DFT results

With DFT-PBE, we obtain for AlGaIn2N4 (Cm) a directional harmonic mean hole mass ⟨1/mh*⟩⁻¹ of 0.315 m0.